Simulation summary

compound; space group; functional; remark; result
Pd2Al3; P-3m1; RPBE on rescaled r2SCAN geometries; not checked against measurements; bulk ballistic conductance per area at 300 K (along [1-210]) 0.546 ×10¹⁵ S/m²
OsAl; Pm-3m, no. 221; PBEsol on rescaled r2SCAN geometries; not checked against measurements; bulk ballistic conductance per area at 300 K (along [011]) 1.37 ×10¹⁵ S/m²
W2N; I41/amd, no. 141; r2SCAN; not checked against measurements; bulk ballistic conductance per area at 300 K (along [001]) 0.722 ×10¹⁵ S/m²
Ni2Al3; P-3m1, no. 164; PBEsol on rescaled r2SCAN geometries; not checked against measurements; bulk ballistic conductance per area at 300 K (along [0001]) 0.462 ×10¹⁵ S/m²